Simulation summary

Task: estimate the harmonic transition-state theory on r2SCAN+rVV10//rev-vdW-DF2 result for decomposition of adsorbed CCHCCHC to adsorbed CHCCHC and adsorbed atomic carbon on the Ru(10-11) surface (remark: the same calculation in rev-vdW-DF2 missed its lab check on barriers).
Answer: log10 of the rate constant of the forward reaction in s⁻¹ at 200 °C 8.9, log10 of the rate constant of the forward reaction in s⁻¹ at 300 °C 9.6, log10 of the rate constant of the forward reaction in s⁻¹ at 400 °C 10.1 and log10 of the reverse rate constant in s⁻¹ at 300 °C, per site at unit coverages 1.2

Task: estimate the HSE06 result for substitutional N on an O site with added H near the amorphous HfO2/amorphous InGaZn4O7 interface (2.7 Å into the a-InGaZn4O7 from interface 1) (remark: one site in one model; the passivant doesn't stay bonded at the defect; this method missed its lab check).
Answer: isotropic N-14 hyperfine coupling constant of the atom with the largest spin density, charge state +4 22.1 MHz

Q: What does PBEsol give for Rh5 cluster adsorbed on the bare WC(0001) surface with W termination (no chemical reaction with the support) (remark: the same calculation in r2SCAN+rVV10 missed its lab check; a larger cell may hold a lower, longer shape)?
A: The energy of the heaped or upright form less the flat-lying form is 2.70 eV.

Q: What does optB88-vdW//rev-vdW-DF2 give for the reaction HCO* → CH* + O* on Al/Ni-terminated NiAl(110) (remark: the same calculation in rev-vdW-DF2 missed its lab check)?
A: The barrier height from the adsorbed reactant to the transition state is 0.59 eV.